* PZO (PbZrO3) (R-3), temp. 600 K: r²SCAN+rVV10 frequency below which phonons contribute 50% of κ_L 38 cm-1, frequency below which phonons contribute 90% of κ_L 186 cm-1
* WMoSe3S (P-6m2): r²SCAN and r²SCAN+rVV10 (remark: signs depend on the cell's orientation) linear electro-optic coefficient r22 0.31 pm/V
* 2H-tantalum diselenide (P63/mmc): r²SCAN+rVV10 vibrational free energy at 50 K 30 meV per atom, vibrational free energy at 100 K 26 meV per atom, vibrational free energy at 200 K 6 meV per atom, vibrational free energy at 298 K -24 meV per atom, vibrational free energy at 1000 K -401 meV per atom
* CsBr2F (P4/mmm): r²SCAN+rVV10 (remark: has imaginary modes) most negative vibrational frequency of the lattice -28 cm-1, maximum phonon wavenumber 323 cm-1, highest LO phonon frequency at Γ 299 cm-1